Relaxed structures from a DFT study of the etch step *RuO2 + *F → RuO2F(g) (the Ru is an adatom, and takes F from the terrace) on Ru(10-10) with 1.1 F per nm² on its terrace

They can include metastable forms and reference structures, such as a clean host or a free molecule. Learned potentials proposed many of the starting structures, and made any amorphous part.

A slab (FO2Ru65), relaxed in r2SCAN+rVV10 with the first 32 atoms held:
68
Lattice="10.788 0 0 -5.394 8.5036 0 0 0 22.5" pbc="T T F"
Ru 0 1.063 6
Ru 2.697 1.063 6
Ru 5.394 1.063 6
Ru 8.091 1.063 6
Ru -2.697 5.315 6
Ru 0 5.315 6
Ru 2.697 5.315 6
Ru 5.394 5.315 6
Ru -1.349 3.189 6.779
Ru 1.349 3.189 6.779
Ru 4.046 3.189 6.779
Ru 6.743 3.189 6.779
Ru -4.045 7.441 6.779
Ru -1.348 7.441 6.779
Ru 1.349 7.441 6.779
Ru 4.046 7.441 6.779
Ru 1.349 1.063 8.336
Ru 4.045 1.063 8.336
Ru 6.743 1.063 8.336
Ru 9.44 1.063 8.336
Ru -1.349 5.315 8.336
Ru 1.349 5.315 8.336
Ru 4.046 5.315 8.336
Ru 6.743 5.315 8.336
Ru 0 3.189 9.114
Ru 2.697 3.189 9.114
Ru 5.394 3.189 9.114
Ru 8.091 3.189 9.114
Ru -2.697 7.441 9.114
Ru 0 7.441 9.114
Ru 2.697 7.441 9.114
Ru 5.394 7.441 9.114
Ru 0 1.064 10.709
Ru 2.697 1.064 10.708
Ru 5.396 1.071 10.711
Ru 8.092 1.065 10.707
Ru -2.692 5.313 10.707
Ru -0.003 5.314 10.708
Ru 2.681 5.316 10.663
Ru 5.418 5.308 10.659
Ru -1.344 3.188 11.472
Ru 1.344 3.179 11.471
Ru 4.045 3.181 11.458
Ru 6.756 3.182 11.476
Ru -1.35 7.441 11.483
Ru 1.341 7.446 11.458
Ru 4.046 7.446 11.453
Ru -4.042 7.454 11.462
Ru 4.047 5.298 12.828
Ru 6.735 1.04 13.019
Ru 1.345 1.063 13.042
Ru 4.049 1.05 13.011
Ru 9.435 1.109 13.003
Ru -1.359 5.288 13.013
Ru 1.322 5.32 13.005
Ru 6.77 5.34 12.989
Ru 0.028 3.177 13.709
Ru 8.074 3.161 13.741
Ru -2.692 7.461 13.69
Ru -0.015 7.455 13.686
Ru 2.677 3.283 13.824
Ru 5.362 7.344 13.818
Ru 2.705 7.368 13.806
Ru 5.434 3.299 13.884
Ru 3.978 5.361 15.161
O 3.979 3.393 15.321
O 4.02 7.331 15.329
F 6.933 3.127 15.444

A slab (FO2Ru65, net moment 0.1 μB), relaxed in r2SCAN+rVV10 with the first 32 atoms held:
68
Lattice="10.788 0 0 -5.394 8.5036 0 0 0 22.5" pbc="T T F"
Ru 0 1.063 6
Ru 2.697 1.063 6
Ru 5.394 1.063 6
Ru 8.091 1.063 6
Ru -2.697 5.315 6
Ru 0 5.315 6
Ru 2.697 5.315 6
Ru 5.394 5.315 6
Ru -1.349 3.189 6.779
Ru 1.349 3.189 6.779
Ru 4.046 3.189 6.779
Ru 6.743 3.189 6.779
Ru -4.045 7.441 6.779
Ru -1.348 7.441 6.779
Ru 1.349 7.441 6.779
Ru 4.046 7.441 6.779
Ru 1.349 1.063 8.336
Ru 4.045 1.063 8.336
Ru 6.743 1.063 8.336
Ru 9.44 1.063 8.336
Ru -1.349 5.315 8.336
Ru 1.349 5.315 8.336
Ru 4.046 5.315 8.336
Ru 6.743 5.315 8.336
Ru 0 3.189 9.114
Ru 2.697 3.189 9.114
Ru 5.394 3.189 9.114
Ru 8.091 3.189 9.114
Ru -2.697 7.441 9.114
Ru 0 7.441 9.114
Ru 2.697 7.441 9.114
Ru 5.394 7.441 9.114
Ru -0.001 1.065 10.708
Ru 2.697 1.064 10.707
Ru 5.396 1.07 10.709
Ru 8.092 1.065 10.706
Ru -2.693 5.313 10.704
Ru -0.003 5.313 10.706
Ru 2.682 5.316 10.663
Ru 5.416 5.308 10.659
Ru -1.346 3.188 11.472
Ru 1.342 3.181 11.469
Ru 4.044 3.182 11.459
Ru 6.756 3.183 11.476
Ru -1.35 7.442 11.482
Ru 1.341 7.445 11.457
Ru 4.046 7.446 11.454
Ru -4.042 7.452 11.461
Ru 4.048 5.298 12.83
Ru 6.735 1.041 13.015
Ru 1.346 1.064 13.037
Ru 4.05 1.053 13.007
Ru 9.437 1.102 12.998
Ru -1.358 5.292 13.008
Ru 1.326 5.32 13.004
Ru 6.766 5.339 12.986
Ru 0.025 3.181 13.708
Ru 8.072 3.166 13.739
Ru -2.695 7.457 13.691
Ru -0.012 7.45 13.688
Ru 2.681 3.276 13.821
Ru 5.362 7.349 13.818
Ru 2.707 7.371 13.805
Ru 5.432 3.291 13.884
Ru 3.976 5.363 15.163
O 3.978 3.395 15.321
O 4.02 7.333 15.329
F 6.927 3.119 15.443

A slab (FO2Ru65), relaxed in r2SCAN+rVV10 with the first 32 atoms held:
68
Lattice="10.788 0 0 -5.394 8.5036 0 0 0 22.5" pbc="T T F"
Ru 0 1.063 6
Ru 2.697 1.063 6
Ru 5.394 1.063 6
Ru 8.091 1.063 6
Ru -2.697 5.315 6
Ru 0 5.315 6
Ru 2.697 5.315 6
Ru 5.394 5.315 6
Ru -1.349 3.189 6.779
Ru 1.349 3.189 6.779
Ru 4.046 3.189 6.779
Ru 6.743 3.189 6.779
Ru -4.045 7.441 6.779
Ru -1.348 7.441 6.779
Ru 1.349 7.441 6.779
Ru 4.046 7.441 6.779
Ru 1.349 1.063 8.336
Ru 4.045 1.063 8.336
Ru 6.743 1.063 8.336
Ru 9.44 1.063 8.336
Ru -1.349 5.315 8.336
Ru 1.349 5.315 8.336
Ru 4.046 5.315 8.336
Ru 6.743 5.315 8.336
Ru 0 3.189 9.114
Ru 2.697 3.189 9.114
Ru 5.394 3.189 9.114
Ru 8.091 3.189 9.114
Ru -2.697 7.441 9.114
Ru 0 7.441 9.114
Ru 2.697 7.441 9.114
Ru 5.394 7.441 9.114
Ru -0.001 1.058 10.704
Ru 2.699 1.061 10.703
Ru 5.392 1.061 10.706
Ru 8.094 1.06 10.704
Ru -2.696 5.322 10.712
Ru -0.022 5.328 10.675
Ru 2.701 5.316 10.684
Ru 5.413 5.308 10.67
Ru 1.328 3.204 11.437
Ru 4.065 7.431 11.44
Ru -1.348 3.184 11.481
Ru 4.052 3.179 11.475
Ru 6.735 3.187 11.461
Ru -4.046 7.445 11.486
Ru -1.339 7.435 11.468
Ru 1.345 7.446 11.481
Ru 4.061 0.988 13.006
Ru 9.433 1.022 13.011
Ru 1.365 1.11 12.992
Ru 6.713 1.113 13.013
Ru -1.346 5.345 13.016
Ru 1.345 5.286 12.974
Ru 6.732 5.273 12.996
Ru 4.056 5.362 12.974
Ru -0.023 3.19 13.689
Ru 8.085 3.184 13.682
Ru -2.727 7.451 13.742
Ru 2.689 3.196 13.756
Ru 5.354 3.226 13.822
Ru 0.067 7.408 13.829
Ru 2.692 7.438 13.766
Ru 5.45 7.445 13.752
Ru 2.707 5.31 15.118
O 3.898 3.689 15.258
O 1.521 6.926 15.288
F -4.023 7.429 15.393

A slab (FO2Ru65, net moment 1.1 μB), relaxed in r2SCAN+rVV10 with the first 32 atoms held:
68
Lattice="10.788 0 0 -5.394 8.5036 0 0 0 22.5" pbc="T T F"
Ru 0 1.063 6
Ru 2.697 1.063 6
Ru 5.394 1.063 6
Ru 8.091 1.063 6
Ru -2.697 5.315 6
Ru 0 5.315 6
Ru 2.697 5.315 6
Ru 5.394 5.315 6
Ru -1.349 3.189 6.779
Ru 1.349 3.189 6.779
Ru 4.046 3.189 6.779
Ru 6.743 3.189 6.779
Ru -4.045 7.441 6.779
Ru -1.348 7.441 6.779
Ru 1.349 7.441 6.779
Ru 4.046 7.441 6.779
Ru 1.349 1.063 8.336
Ru 4.045 1.063 8.336
Ru 6.743 1.063 8.336
Ru 9.44 1.063 8.336
Ru -1.349 5.315 8.336
Ru 1.349 5.315 8.336
Ru 4.046 5.315 8.336
Ru 6.743 5.315 8.336
Ru 0 3.189 9.114
Ru 2.697 3.189 9.114
Ru 5.394 3.189 9.114
Ru 8.091 3.189 9.114
Ru -2.697 7.441 9.114
Ru 0 7.441 9.114
Ru 2.697 7.441 9.114
Ru 5.394 7.441 9.114
Ru -0.001 1.059 10.702
Ru 2.699 1.061 10.703
Ru 5.391 1.06 10.705
Ru 8.093 1.06 10.704
Ru -2.697 5.321 10.709
Ru -0.022 5.328 10.673
Ru 2.701 5.318 10.682
Ru 5.412 5.308 10.668
Ru 1.33 3.203 11.436
Ru 4.066 7.432 11.442
Ru -1.347 3.184 11.48
Ru 4.05 3.182 11.474
Ru 6.734 3.187 11.46
Ru -4.046 7.445 11.484
Ru -1.34 7.435 11.469
Ru 1.345 7.444 11.48
Ru 4.065 1.002 13.004
Ru 9.43 1.025 13.006
Ru 1.365 1.109 12.987
Ru 6.711 1.107 13.01
Ru -1.345 5.34 13.009
Ru 1.348 5.285 12.971
Ru 6.732 5.276 12.988
Ru 4.054 5.358 12.973
Ru -0.023 3.19 13.696
Ru 8.084 3.186 13.685
Ru -2.721 7.448 13.744
Ru 2.688 3.192 13.756
Ru 5.351 3.231 13.826
Ru 0.063 7.398 13.831
Ru 2.694 7.439 13.765
Ru 5.446 7.448 13.754
Ru 2.703 5.308 15.119
O 3.883 3.681 15.266
O 1.524 6.929 15.288
F -4.023 7.437 15.394

A slab (FO2Ru65), relaxed in r2SCAN+rVV10 with the first 32 atoms held:
68
Lattice="10.788 0 0 -5.394 8.5036 0 0 0 22.5" pbc="T T F"
Ru 0 1.063 6
Ru 2.697 1.063 6
Ru 5.394 1.063 6
Ru 8.091 1.063 6
Ru -2.697 5.315 6
Ru 0 5.315 6
Ru 2.697 5.315 6
Ru 5.394 5.315 6
Ru -1.349 3.189 6.779
Ru 1.349 3.189 6.779
Ru 4.046 3.189 6.779
Ru 6.743 3.189 6.779
Ru -4.045 7.441 6.779
Ru -1.348 7.441 6.779
Ru 1.349 7.441 6.779
Ru 4.046 7.441 6.779
Ru 1.349 1.063 8.336
Ru 4.045 1.063 8.336
Ru 6.743 1.063 8.336
Ru 9.44 1.063 8.336
Ru -1.349 5.315 8.336
Ru 1.349 5.315 8.336
Ru 4.046 5.315 8.336
Ru 6.743 5.315 8.336
Ru 0 3.189 9.114
Ru 2.697 3.189 9.114
Ru 5.394 3.189 9.114
Ru 8.091 3.189 9.114
Ru -2.697 7.441 9.114
Ru 0 7.441 9.114
Ru 2.697 7.441 9.114
Ru 5.394 7.441 9.114
Ru -0.002 1.065 10.706
Ru 2.699 1.066 10.704
Ru 5.393 1.067 10.704
Ru 8.093 1.065 10.703
Ru -2.696 5.308 10.712
Ru -0.022 5.302 10.676
Ru 2.701 5.313 10.684
Ru 5.413 5.321 10.67
Ru 4.065 3.198 11.441
Ru 1.328 7.425 11.437
Ru -1.339 3.195 11.468
Ru 1.345 3.184 11.481
Ru 6.742 3.185 11.486
Ru -4.053 7.443 11.461
Ru -1.348 7.445 11.48
Ru 4.052 7.45 11.475
Ru 1.319 1.013 13.013
Ru 6.759 1.016 12.992
Ru 4.039 1.104 13.012
Ru 9.455 1.138 13.006
Ru -1.345 5.284 13.016
Ru 1.346 5.344 12.974
Ru 4.057 5.268 12.974
Ru 6.732 5.356 12.996
Ru 8.061 3.177 13.742
Ru -2.703 7.446 13.682
Ru -0.023 7.439 13.689
Ru 0.068 3.222 13.829
Ru 2.692 3.192 13.766
Ru 5.451 3.184 13.751
Ru 2.689 7.434 13.756
Ru 5.354 7.404 13.822
Ru 2.706 5.32 15.118
O 1.52 3.704 15.287
O 3.898 6.94 15.257
F 6.764 3.202 15.393

A slab (FO2Ru65, net moment 1.1 μB), relaxed in r2SCAN+rVV10 with the first 32 atoms held:
68
Lattice="10.788 0 0 -5.394 8.5036 0 0 0 22.5" pbc="T T F"
Ru 0 1.063 6
Ru 2.697 1.063 6
Ru 5.394 1.063 6
Ru 8.091 1.063 6
Ru -2.697 5.315 6
Ru 0 5.315 6
Ru 2.697 5.315 6
Ru 5.394 5.315 6
Ru -1.349 3.189 6.779
Ru 1.349 3.189 6.779
Ru 4.046 3.189 6.779
Ru 6.743 3.189 6.779
Ru -4.045 7.441 6.779
Ru -1.348 7.441 6.779
Ru 1.349 7.441 6.779
Ru 4.046 7.441 6.779
Ru 1.349 1.063 8.336
Ru 4.045 1.063 8.336
Ru 6.743 1.063 8.336
Ru 9.44 1.063 8.336
Ru -1.349 5.315 8.336
Ru 1.349 5.315 8.336
Ru 4.046 5.315 8.336
Ru 6.743 5.315 8.336
Ru 0 3.189 9.114
Ru 2.697 3.189 9.114
Ru 5.394 3.189 9.114
Ru 8.091 3.189 9.114
Ru -2.697 7.441 9.114
Ru 0 7.441 9.114
Ru 2.697 7.441 9.114
Ru 5.394 7.441 9.114
Ru -0.003 1.065 10.705
Ru 2.698 1.066 10.704
Ru 5.393 1.067 10.701
Ru 8.093 1.065 10.703
Ru -2.697 5.309 10.709
Ru -0.022 5.301 10.673
Ru 2.701 5.312 10.682
Ru 5.412 5.321 10.668
Ru 4.066 3.197 11.442
Ru 1.33 7.426 11.436
Ru -1.341 3.195 11.469
Ru 1.344 3.186 11.48
Ru 6.742 3.185 11.484
Ru -4.054 7.443 11.46
Ru -1.348 7.446 11.479
Ru 4.05 7.447 11.473
Ru 1.318 1.019 13.011
Ru 6.759 1.017 12.987
Ru 4.036 1.101 13.007
Ru 9.459 1.125 13.004
Ru -1.345 5.29 13.009
Ru 1.348 5.345 12.971
Ru 4.054 5.271 12.973
Ru 6.732 5.353 12.988
Ru 8.067 3.181 13.743
Ru -2.705 7.443 13.685
Ru -0.022 7.439 13.696
Ru 0.062 3.232 13.83
Ru 2.693 3.189 13.765
Ru 5.448 3.182 13.754
Ru 2.688 7.437 13.758
Ru 5.352 7.398 13.826
Ru 2.704 5.32 15.118
O 1.525 3.7 15.288
O 3.886 6.945 15.265
F 6.769 3.199 15.394

A slab (FO2Ru65, net moment 1.1 μB), relaxed in r2SCAN+rVV10 with the first 32 atoms held:
68
Lattice="10.788 0 0 -5.394 8.5036 0 0 0 25" pbc="T T F"
Ru 0 1.063 6
Ru 2.697 1.063 6
Ru 5.394 1.063 6
Ru 8.091 1.063 6
Ru -2.697 5.315 6
Ru 0 5.315 6
Ru 2.697 5.315 6
Ru 5.394 5.315 6
Ru -1.349 3.189 6.779
Ru 1.349 3.189 6.779
Ru 4.046 3.189 6.779
Ru 6.743 3.189 6.779
Ru -4.045 7.441 6.779
Ru -1.348 7.441 6.779
Ru 1.349 7.441 6.779
Ru 4.046 7.441 6.779
Ru 1.349 1.063 8.336
Ru 4.045 1.063 8.336
Ru 6.743 1.063 8.336
Ru 9.44 1.063 8.336
Ru -1.349 5.315 8.336
Ru 1.349 5.315 8.336
Ru 4.046 5.315 8.336
Ru 6.743 5.315 8.336
Ru 0 3.189 9.114
Ru 2.697 3.189 9.114
Ru 5.394 3.189 9.114
Ru 8.091 3.189 9.114
Ru -2.697 7.441 9.114
Ru 0 7.441 9.114
Ru 2.697 7.441 9.114
Ru 5.394 7.441 9.114
Ru -0.002 1.065 10.705
Ru 2.699 1.067 10.704
Ru 5.393 1.067 10.702
Ru 8.094 1.065 10.703
Ru -2.697 5.309 10.709
Ru -0.022 5.301 10.673
Ru 2.701 5.312 10.682
Ru 5.412 5.321 10.668
Ru 4.066 3.197 11.442
Ru 1.33 7.426 11.436
Ru -1.34 3.195 11.47
Ru 1.345 3.186 11.481
Ru 6.741 3.184 11.484
Ru -4.053 7.443 11.46
Ru -1.348 7.446 11.479
Ru 4.05 7.447 11.473
Ru 1.317 1.019 13.011
Ru 6.758 1.017 12.987
Ru 4.036 1.101 13.006
Ru 9.459 1.124 13.003
Ru -1.345 5.29 13.009
Ru 1.348 5.346 12.971
Ru 4.054 5.271 12.972
Ru 6.732 5.353 12.988
Ru 8.067 3.181 13.743
Ru -2.705 7.443 13.685
Ru -0.022 7.439 13.696
Ru 0.063 3.23 13.83
Ru 2.693 3.19 13.765
Ru 5.447 3.181 13.754
Ru 2.688 7.438 13.758
Ru 5.352 7.397 13.826
Ru 2.704 5.32 15.119
O 1.526 3.699 15.289
O 3.885 6.946 15.265
F 6.767 3.194 15.394

A slab (FO2Ru65, net moment 0.6 μB), relaxed in r2SCAN+rVV10 with the first 32 atoms held:
68
Lattice="10.788 0 0 -5.394 8.5036 0 0 0 25" pbc="T T F"
Ru 0 1.063 6
Ru 2.697 1.063 6
Ru 5.394 1.063 6
Ru 8.091 1.063 6
Ru -2.697 5.315 6
Ru 0 5.315 6
Ru 2.697 5.315 6
Ru 5.394 5.315 6
Ru -1.349 3.189 6.779
Ru 1.349 3.189 6.779
Ru 4.046 3.189 6.779
Ru 6.743 3.189 6.779
Ru -4.045 7.441 6.779
Ru -1.348 7.441 6.779
Ru 1.349 7.441 6.779
Ru 4.046 7.441 6.779
Ru 1.349 1.063 8.336
Ru 4.045 1.063 8.336
Ru 6.743 1.063 8.336
Ru 9.44 1.063 8.336
Ru -1.349 5.315 8.336
Ru 1.349 5.315 8.336
Ru 4.046 5.315 8.336
Ru 6.743 5.315 8.336
Ru 0 3.189 9.114
Ru 2.697 3.189 9.114
Ru 5.394 3.189 9.114
Ru 8.091 3.189 9.114
Ru -2.697 7.441 9.114
Ru 0 7.441 9.114
Ru 2.697 7.441 9.114
Ru 5.394 7.441 9.114
Ru 0 1.063 10.702
Ru 2.695 1.068 10.702
Ru 5.394 1.063 10.702
Ru 8.093 1.058 10.701
Ru -2.697 5.315 10.71
Ru -0.023 5.326 10.666
Ru 2.697 5.315 10.686
Ru 5.417 5.303 10.665
Ru 1.327 3.2 11.44
Ru 4.067 7.43 11.441
Ru -1.35 3.185 11.479
Ru 4.048 3.19 11.466
Ru 6.738 3.19 11.462
Ru -4.044 7.445 11.479
Ru -1.345 7.44 11.462
Ru 1.345 7.44 11.467
Ru 4.07 1.022 13.001
Ru 9.417 1.046 13.008
Ru 1.37 1.081 13.009
Ru 6.719 1.105 13.001
Ru -1.333 5.325 13.006
Ru 1.352 5.283 12.983
Ru 4.044 5.346 12.982
Ru 6.727 5.305 13.007
Ru -0.008 3.18 13.701
Ru 8.072 3.194 13.693
Ru -2.679 7.436 13.692
Ru 5.403 7.449 13.702
Ru 2.67 3.207 13.77
Ru 5.364 3.223 13.832
Ru 0.032 7.406 13.832
Ru 2.725 7.422 13.77
O 3.943 3.644 15.218
Ru 2.698 5.316 15.167
O 1.452 6.984 15.219
F 2.696 5.315 17.046

A slab (FO2Ru65, net moment 0.6 μB), relaxed in r2SCAN+rVV10 with the first 32 atoms held:
68
Lattice="10.788 0 0 -5.394 8.5036 0 0 0 25" pbc="T T F"
Ru 0 1.063 6
Ru 2.697 1.063 6
Ru 5.394 1.063 6
Ru 8.091 1.063 6
Ru -2.697 5.315 6
Ru 0 5.315 6
Ru 2.697 5.315 6
Ru 5.394 5.315 6
Ru -1.349 3.189 6.779
Ru 1.349 3.189 6.779
Ru 4.046 3.189 6.779
Ru 6.743 3.189 6.779
Ru -4.045 7.441 6.779
Ru -1.348 7.441 6.779
Ru 1.349 7.441 6.779
Ru 4.046 7.441 6.779
Ru 1.349 1.063 8.336
Ru 4.045 1.063 8.336
Ru 6.743 1.063 8.336
Ru 9.44 1.063 8.336
Ru -1.349 5.315 8.336
Ru 1.349 5.315 8.336
Ru 4.046 5.315 8.336
Ru 6.743 5.315 8.336
Ru 0 3.189 9.114
Ru 2.697 3.189 9.114
Ru 5.394 3.189 9.114
Ru 8.091 3.189 9.114
Ru -2.697 7.441 9.114
Ru 0 7.441 9.114
Ru 2.697 7.441 9.114
Ru 5.394 7.441 9.114
Ru 0 1.063 10.702
Ru 2.699 1.067 10.701
Ru 5.394 1.063 10.703
Ru 8.089 1.058 10.701
Ru -2.698 5.315 10.709
Ru -0.023 5.303 10.666
Ru 2.696 5.315 10.686
Ru 5.417 5.327 10.666
Ru 4.067 3.199 11.44
Ru 1.326 7.43 11.441
Ru -1.345 3.19 11.463
Ru 1.346 3.19 11.466
Ru 6.744 3.185 11.479
Ru -4.05 7.44 11.464
Ru -1.35 7.444 11.479
Ru 4.048 7.44 11.466
Ru 1.326 1.024 13.001
Ru 6.765 1.046 13.009
Ru 4.024 1.08 13.009
Ru 9.463 1.105 13.001
Ru -1.334 5.305 13.007
Ru 1.35 5.346 12.984
Ru 4.043 5.282 12.982
Ru 6.728 5.323 13.007
Ru 5.4 3.181 13.701
Ru 8.113 3.193 13.693
Ru -2.717 7.436 13.692
Ru -0.007 7.449 13.7
Ru 0.027 3.223 13.834
Ru 2.727 3.207 13.771
Ru 2.669 7.42 13.769
Ru 5.362 7.407 13.831
O 1.448 3.647 15.215
Ru 2.698 5.314 15.167
O 3.941 6.983 15.219
F 2.708 5.303 17.046

A slab (FO2Ru65), relaxed in r2SCAN+rVV10 with the first 32 atoms held:
68
Lattice="10.788 0 0 -5.394 8.5036 0 0 0 25" pbc="T T F"
Ru 0 1.063 6
Ru 2.697 1.063 6
Ru 5.394 1.063 6
Ru 8.091 1.063 6
Ru -2.697 5.315 6
Ru 0 5.315 6
Ru 2.697 5.315 6
Ru 5.394 5.315 6
Ru -1.349 3.189 6.779
Ru 1.349 3.189 6.779
Ru 4.046 3.189 6.779
Ru 6.743 3.189 6.779
Ru -4.045 7.441 6.779
Ru -1.348 7.441 6.779
Ru 1.349 7.441 6.779
Ru 4.046 7.441 6.779
Ru 1.349 1.063 8.336
Ru 4.045 1.063 8.336
Ru 6.743 1.063 8.336
Ru 9.44 1.063 8.336
Ru -1.349 5.315 8.336
Ru 1.349 5.315 8.336
Ru 4.046 5.315 8.336
Ru 6.743 5.315 8.336
Ru 0 3.189 9.114
Ru 2.697 3.189 9.114
Ru 5.394 3.189 9.114
Ru 8.091 3.189 9.114
Ru -2.697 7.441 9.114
Ru 0 7.441 9.114
Ru 2.697 7.441 9.114
Ru 5.394 7.441 9.114
Ru 0.005 1.064 10.702
Ru 2.699 1.063 10.706
Ru 5.392 1.058 10.705
Ru 8.09 1.065 10.701
Ru -2.701 5.316 10.69
Ru 0.005 5.319 10.686
Ru 2.718 5.311 10.668
Ru 5.397 5.312 10.707
Ru -1.347 3.199 11.487
Ru 1.359 3.187 11.457
Ru 4.037 3.183 11.467
Ru 6.747 3.196 11.484
Ru -4.04 7.449 11.479
Ru -1.361 7.439 11.47
Ru 1.361 7.444 11.457
Ru 4.049 7.447 11.454
Ru 1.344 5.305 12.91
Ru 4.055 1.049 13.024
Ru 9.417 1.04 13.001
Ru 1.354 1.086 13.007
Ru 6.733 1.068 12.996
Ru -1.367 5.34 13.043
Ru 4.052 5.323 12.984
Ru 6.753 5.332 13.013
Ru -0.048 3.183 13.71
Ru 5.397 3.189 13.685
Ru 8.05 3.177 13.681
Ru 5.389 7.441 13.691
Ru -2.704 7.468 13.711
Ru -0.009 7.38 13.808
Ru 2.688 7.418 13.783
Ru 2.664 3.257 13.858
Ru 0.474 5.224 15.247
O 1.383 6.947 15.242
O 2.095 4.104 15.39
F -0.496 3.489 15.744
